First-principles data

| compound | symmetry | case | experiment | functional | remark | result |
|---|---|---|---|---|---|---|
| CaCuBi | - | (110) film, about 9 Å thick, with Mg for the outermost Ca | - | DFT-LDA | doubtful: the gap is so narrow that the bands may be crossed or inverted | theoretical energy gap 0.07 eV |
| AuCoF6 | P-1, no. 2 | - | - | rVV10 | - | K0 30 GPa |
| PuSb | Fm-3m | - | ordered moment 0.75 μB (NaCl type, for Pu, ferromagnetic phase) | HSE06 hybrid DFT | - | density of states N(E) averaged over approximately EF ± 0.4 eV 1.450 states/eV per atom; spin polarization ratio near the Fermi energy 84.87 %; max. atomic spin moment ms 5.102 Bohr magnetons |
| Ti3V3Pb2O | P1, no. 1 | - | - | r2SCAN meta-GGA | - | formation energy -0.58 eV per atom |
| PuOsB4 | Cmmm, no. 65 | (010) surface, 4.7 Å film | - | optPBE-vdW | not the ground state | density of states N(E) averaged over approximately EF ± 0.2 eV 1.286 states/eV per atom; spin polarization ratio near the Fermi energy 74.74 %; max. atomic spin moment ms 4.644 Bohr magnetons |
| ScZr3Sn2 | P-4m2, no. 115 | neutral carbon interstitial defect (C(i)), 24-atom cell | - | r2SCAN+SOC | - | density of states N(E) averaged over approximately EF ± 0.4 eV 0.681 states/eV per atom |
| ordered inverse spinel magnesium orthotitanate | - | manganese substitutional on titanium (MnTi), 1 in 4 | - | SOGGA | - | net spin magnetic moment per cell 3.001 Bohr magnetons; max. atomic spin moment ms 2.743 Bohr magnetons |
| Ca2Pd5PtAl4 | Cmmm, no. 65 | - | - | r2SCAN meta-GGA | - | mean Pd–neighbor distance (8 nearest neighbors) 2.669 Å |
| Ir2CoZn | P4mm, no. 99 | - | - | SevenNet-l3i5 (machine-learned potential) | - | arithmetic mean of the Voigt and Reuss shear moduli 84.97 GPa; modulus of elasticity (Hill average) 224.8 GPa; elastic constant C11 413.1 GPa; elastic constant C12 124.9 GPa; elastic constant C13 183.3 GPa; elastic constant C33 202.5 GPa |
| La4Rh3 | I-43d, no. 220 | neutral rhodium self-interstitial (Rh(i)), 28-atom cell | - | DFT (PBEsol) | doubtful: the average over energy may be far from the value at the Fermi level itself, and can even change the other way | density of states N(E) averaged over approximately EF ± 0.4 eV 0.592 states/eV per atom |
| HfIr6Si4 | P-6m2, no. 187 | neutral vacancy on the iridium sublattice (VIr) (11-fold site), 33-atom cell, from the pure elements | - | DFT (PBEsol) | - | E_form 1.38 eV |
| VNi4Si3 | P4/mmm, no. 123 | - | - | DFT (PBEsol) | - | unit-cell parameter a 3.773 Å; c 6.230 Å; density ρ 6.927 g/cm3; mean nearest-neighbor separation 2.401 Å; mean Ni–neighbor distance (14 nearest neighbors) 2.607 Å |
| La3P2 | R-3m, no. 166 | (11-20) surface, 8.3 Å film | - | r2SCAN meta-GGA | - | mean nearest-neighbor separation 2.825 Å; film thickness measured between the outermost atomic centers 6.082 Å; minimum atomic pair distance r_min 2.729 Å |
| BeAg2SnS4 | I-4, no. 82 | - | - | BEEF-vdW | - | formation energy -0.49 eV per atom |
| IrNiSe4 | C2/m, no. 12 | sheet, 1 layer | - | rVV10 | - | workfunction 5.35 eV |
| Ca4HfNb3N8 | R-3m, no. 166 | oxygen substitutional on nitrogen (ON) (next to 3 Ca and 3 Nb), 12.5% O | - | DFT-LDA | - | density of states N(E) averaged over approximately EF ± 0.4 eV 0.335 states/eV per atom |
| CuBiIn4Se8 | R3m, no. 160 | neutral vacancy on the indium sublattice (VIn) (4-fold site), 28-atom cell, from the pure elements | - | DFT-LDA | doubtful: it includes the strain energy of another functional's geometry | E_form 2.77 eV |
| Y4Cu4O4Se3S | I4mm | - | - | r2SCAN+rVV10 | doubtful: it includes the strain energy of another functional's geometry | formation energy -2.25 eV per atom |
| NbRh2Cu | P4/mmm, no. 123 | nickel substitutional on copper (NiCu), 1 in 8 | - | SevenNet-l3i5 (machine-learned potential) | - | ΔE_sub -0.40 eV |
| Ge6SnSe8 | - | neutral tin-on-selenium antisite defect (SnSe) (next to 2 Ge and 1 Sn) in a sheet, 30-atom cell, from the pure elements | - | DFT-LDA | doubtful: it includes the strain energy of another functional's geometry | E_form 1.44 eV |
| Mg4PtSi2 | R-3m, no. 166 | (11-20) surface, 4.4 Å film | - | r2SCAN+SOC | - | workfunction 3.61 eV |
| Sc4AgZnGa2 | R-3m, no. 166 | titanium substitutional on scandium (TiSc) (8-fold site), 1 in 16 | - | r2SCAN meta-GGA | - | density of states N(E) averaged over approximately EF ± 0.4 eV 0.601 states/eV per atom; spin polarization ratio near the Fermi energy 0.08 %; max. atomic spin moment ms 1.338 Bohr magnetons |
| Cu6GaGe | Pmm2, no. 25 | - | - | DFT (PBEsol) | - | density of states N(E) averaged over approximately EF ± 0.4 eV 0.300 states/eV per atom |
| CsYbS2 | R-3m, no. 166 | (11-20) surface, 5.9 Å film | - | DFT (PBEsol) | 4f levels left out | ionization potential (IP) 3.88 eV |
| Hf2Nb2CoNiGe4 | Cm, no. 8 | - | - | r2SCAN meta-GGA | - | average volume per atom 15.6 Å³ per atom |
| Pb3CdSnTe5 | Cm | (010) surface, 6.7 Å film | - | HISS | - | ionization potential (IP) 5.01 eV |
| MgZnTe2 | Pna2_1, no. 33 | - | - | PET-OMat-S+D3(BJ) (machine-learned potential) | - | average volume per atom 30.6 Å³ per atom |
| PtPd6Au2 | C2/m | (100) surface, 4.2 Å film | - | DFT-LDA | doubtful: it includes the strain energy of another functional's geometry | surface energy γ 2.21 J/m² |
| MoIr | P4/mmm, no. 123 | (110) surface, 3.9 Å film | - | SCAN+rVV10 | doubtful | density of states N(E) averaged over approximately EF ± 0.2 eV 1.006 states/eV per atom |
| TaVMn | Imma | neutral V-on-Ta antisite, 36-atom cell | - | r2SCAN+rVV10 | doubtful | spin polarization ratio near the Fermi energy 21.69 %; net spin magnetic moment per cell 9.462 Bohr magnetons; max. atomic spin moment ms 1.775 Bohr magnetons |
| Cu5AlP | P4/mmm, no. 123 | selenium substitutional on phosphorus (SeP), 1 in 4 | - | HSE06 hybrid DFT | - | density of states N(E) averaged over approximately EF ± 0.4 eV 0.229 states/eV per atom |
| Sc2Co3Al | R-3m, no. 166 | - | - | AM05 | - | density of states N(E) averaged over approximately EF ± 0.4 eV 1.254 states/eV per atom |